Calculated properties

In2SeS (P3m1)
functional: PET-OMat-S+D3(BJ) (machine-learned potential)
cell volume per atom: 27.7 Å3/atom

In2Ga2AlP5 (Cm)
functional: GFN1-xTB (tight binding)
B_0: 71 GPa

rutile GeO2 (P4_2/mnm, No. 136), (001) face, 8.7 Å thick
functional: PBE+rVV10L
remark: doubtful: it includes the strain energy of another functional's geometry
specific surface energy: 2.09 J/m²

ZrTiC2 (R-3m), neutral O interstitial, 28-atom cell
functional: GGA-PBE
largest atomic shift in the host crystal: 0.222 Å

SnSSe (P3m1), Bi substituting for Se, under -1.2% of biaxial strain in the (0001) plane, 1 in 9
functional: HSEsol
remark: doubtful
total spin moment per cell: 1 Bohr magnetons

1T-SnSe2, atomically thin sheet, 4-layer-thick film
functional: HSEsol
electron affinity (EA): 5.28 eV
expt.: SnSe2 (P-3m1): electron affinity = 5.18 eV (n-type)

Mg2PtSi (P63/mmc), Ni substituting for Pt, 1 in 8
functional: DFT-LDA
cell parameter a: 4.225 Å
c-axis length: 8.391 Å
⟨d_NN⟩ (dopant site, 3-fold coordination): 2.350 Å
ΔV/V (per-atom volumes): -1.008 %

SbInSeTe2, sheet
functional: HSE
remark: doubtful
electron affinity (EA): 4.15 eV

Co3Cu3Cd2N2 (P-4m2, No. 115), Cu-site Mn (MnCu) (site 2 of 2), Mn doping level: 16.7%
functional: GGA-PBE
remark: doubtful
largest on-site spin moment: 2.245 Bohr magnetons

MoSTe (R3m, No. 160), atomically thin sheet, 2-layer-thick film
functional: SevenNet-l3i5+D3(BJ) (machine-learned potential)
energy of cleavage: 0.59 J/m²

C15 TaCo2 (Fd-3m)
functional: r²SCAN
density of states within about 0.4 eV of the Fermi energy: 1.101 states/eV per atom
electron spin polarization in an energy window around E_F: -0.92 %
largest on-site spin moment: 1.675 Bohr magnetons

AlGa2P3 (I-4m2, No. 119), neutral P vacancy (VP) (next to 2 Al and 2 Ga), relative to the pure elements, supercell of 30 atoms
functional: r²SCAN
remark: doubtful: it includes the strain energy of another functional's geometry
energy of formation: 4.24 eV

ScNi2Si2 (I4/mmm)
functional: PET-OMat-S (machine-learned potential)
cell volume per atom: 13.9 Å3/atom

α-PtO2 (P-3m1, No. 164), atomically thin sheet, 2-layer-thick film
functional: r2SCAN+D3(BJ)
electron band mass: 1.08 m₀

bcc Fe (Im-3m, No. 229), Zn on a lattice site (ZnFe), Zn doping level: 12.5%
functional: TPSS
density of states within about 0.4 eV of the Fermi energy: 0.726 states/eV per atom
electron spin polarization in an energy window around E_F: 9.32 %
total spin moment per cell: 16.17 Bohr magnetons
largest on-site spin moment: 2.334 Bohr magnetons

NaNO3 (C2/c, No. 15), N-site Ge (GeN), 1 out of 6
functional: GGA-PBE
computed largest gap near E_F: 2.935 eV
computed E_gap (HOMO-LUMO): 0.047 eV

LiSbTe2 (R-3m, No. 166), (11-20) face, 8.5 Å thick
functional: PBE+D3(BJ)
remark: doubtful: it includes the strain energy of another functional's geometry
specific surface energy: 0.60 J/m²

wurtzite MgTe (P63mc), (11-20) surface, 13.8 Å film
functional: HSE
electron affinity (EA): 3.00 eV

GeAsSe, Ga substituting for Ge (site 2 of 2) in a sheet, 1 in 8
functional: MACE-MPA-0 (machine-learned potential)
substitutional energy: -0.44 eV

Cd3In2SnO8 (Cm, No. 8)
functional: DFT-LDA
cell volume per atom: 13.8 Å3/atom

tetradymite-type Sb2SeTe2, atomically thin sheet, layer number N = 1
functional: HSE06+D3(BJ)
valence band maximum below the vacuum level: 5.12 eV

SnGeBr2I2 (P2/m), sheet, 3 layers
functional: HSE06@PBE
computed min. direct gap: 2.508 eV

Hf8C5 (R-3m, No. 166), neutral C vacancy (VC) (site 1 of 3), 26-atom cell, C-rich growth conditions
functional: GGA-PBEsol
energy of formation: 3.30 eV

NbAl (P-6m2, No. 187), (11-20) face, 8.8 Å thick
functional: GGA-PBE
remark: doubtful
density of states within about 0.2 eV of the Fermi energy: 0.872 states/eV per atom

TaVC2 (P4/mmm, No. 123), (110) face, 10.8 Å thick
functional: r²SCAN
density of states within about 0.2 eV of the Fermi energy: 0.515 states/eV per atom

Ru3Ga (P6_3/mmc, No. 194), (0001) face, 8.6 Å thick
functional: MACE-MPA-0 (machine-learned potential)
specific surface energy: 1.98 J/m²

CaMgAsI (Pmm2, No. 25), As-site Ge (GeAs), 1 out of 8
functional: DFT-LDA
total spin moment per cell: 0.995 Bohr magnetons
largest on-site spin moment: 0.260 Bohr magnetons

LaY3Se4 (Pm-3m, No. 221)
functional: GGA-PBE
cell volume per atom: 25.2 Å3/atom

HfSnO4 (Cmmm), (100) surface, 13.6 Å film
functional: HSE06@PBE
electron affinity (EA): 5.59 eV

Al4PAs3 (I-42m, No. 121)
functional: GFN1-xTB (tight binding)
second-order elastic constant C44: 41.80 GPa
Poisson's ratio from the Hill-averaged bulk and shear moduli: 0.305
calculated Vickers hardness (empirical relation): 4.637 GPa
polycrystalline longitudinal sound velocity: 5.587 km/s
aggregate shear-wave velocity V_S: 2.961 km/s
elastic-constant Debye temperature T_D: 354.0 K

Ta2Si (I4/mcm, No. 140), (101) face, 3.9 Å thick
functional: GGA-PBEsol
average nearest-neighbour interatomic distance: 2.576 Å
height difference between the highest and lowest nuclei in the film: 2.371 Å
minimum interatomic distance: 2.503 Å

ilmenite-type MgGeO3 (R-3, No. 148), Mg-site Ag (AgMg), 1 out of 8
functional: PET-OMat-S (machine-learned potential)
substitutional energy: 6.52 eV